Computed values

PBEsol on HSE06 geometries gives a defect pair of a Si-on-C antisite defect and a Si-on-C antisite defect in 4H-SiC [P6₃mc, no. 186] (4H polytype, charge +1, spin 1/2, on the hexagonal site of C and the hexagonal site of C, about Cs symmetry, nucleus: C with 4 Si at 1.87 to 1.90 Å, 3.22 Å from the atom with the most spin, mean of 2 alike) an A_iso(¹³C) of 10.8 MHz, a dipolar ¹³C hyperfine coupling constant T (A∥ = a_iso + 2T) of 9.94 MHz and a spin density integrated over the atom's Voronoi cell of 0.088 electrons.
HSE predicts that a defect pair of substitutional Be and substitutional Mg in cubic diamond (C) (charge 0, spin 1, about C3v symmetry, nucleus: C with 4 C at 1.49 to 1.55 Å, 1.49 Å from the atom with the most spin, mean of 3 alike) has an A_iso(¹³C) of -8.33 MHz, a dipolar ¹³C hyperfine coupling constant T (A∥ = a_iso + 2T) of 0.73 MHz, a spin density integrated over the atom's Voronoi cell of -0.004 electrons, a s-orbital spin population in the atom's PAW sphere of -0.003 electrons and a net p-electron spin within the atom's projector augmented-wave sphere of -0.008 electrons.